Calculated properties

Within DFT (r2SCAN), rhombohedral AsCsTe₂ [R3m, No. 160] (remark: doubtful: two programs disagree under PBEsol) is found to have a hole effective mass (harmonic mean over directions) of 1.046 mₑ.

triclinic As₂BrClHg₃ [P1, No. 1] was studied in r²SCAN+D3(BJ), where its hole effective mass (harmonic mean over directions) equals 0.288 mₑ, its frequency of the highest optical mode at Γ in the computed cell equals 262.4 cm⁻¹ and its E_mix (ref. Hg₃As₂Cl₂ and Hg₃As₂Br₂, both P1̄) equals 1.596 meV atom⁻¹.

tetragonal CuLiNaPS₄ [I4̄, No. 82] was studied in HSEsol (remark: doubtful), where its hole effective mass (harmonic mean over directions) equals 1.482 mₑ.

monoclinic PbS₂Se₂Si [C2, No. 5] was studied in DFT-PBEsol (remark: doubtful: the gap is so narrow that the bands may be inverted), where its hole effective mass (harmonic mean over directions) equals 0.382 mₑ.

rhombohedral CdCl₆KRbSn [R3, No. 146] was studied in DFT-PBEsol, where its hole effective mass (harmonic mean over directions) equals 0.781 mₑ and its frequency of the highest optical mode at Γ in the computed cell equals 256.2 cm⁻¹.

orthorhombic Al₆Mn₃NbV₂ [Imm2, No. 44] was studied in HISS (remark: doubtful), where its hole effective mass (harmonic mean over directions) equals 0.323 mₑ.

KRbAsOF5 [Imm2] was studied in hybrid DFT (HSE06) (remark: doubtful), where its hole effective mass (harmonic mean over directions) equals 4.007 mₑ.

trigonal Be₂PbTe₄Zn [P3m1, No. 156] was studied in r²SCAN+D3(BJ), where its hole effective mass (harmonic mean over directions) equals 0.395 mₑ.

Within r²SCAN+rVV10, monoclinic HfO₆Si₂ [Cm, No. 8] is found to have a hole effective mass (harmonic mean over directions) of 1.851 mₑ.

tetragonal BrClF₈Li₂ [P4̄, No. 81] was studied in r²SCAN+D3(BJ)-ATM (remark: doubtful: it relaxed to a cell whose proportions differ from the given one's by over 8%), where its hole effective mass (harmonic mean over directions) equals 3.537 mₑ, its frequency of the highest optical mode at Γ in the computed cell equals 590.4 cm⁻¹ and its E_mix (ref. LiBrF₄ and LiClF₄, both I4̄) equals 1.093 meV atom⁻¹.

monoclinic Se₂SnSr [Cm, No. 8] was studied in DFT-PBEsol (remark: doubtful: the gap is so narrow that the bands may be inverted), where its hole effective mass (harmonic mean over directions) equals 0.128 mₑ.

cubic Cl₆Rb₂S [Fm3̄m, No. 225] was studied in DFT-PBEsol, where its hole effective mass (harmonic mean over directions) equals 2.050 mₑ, its arithmetic mean of the Voigt and Reuss shear moduli equals 7.93 GPa, its Hill Young's modulus E_H equals 19.97 GPa, its c11 equals 21.90 GPa and its c12 equals 9.71 GPa.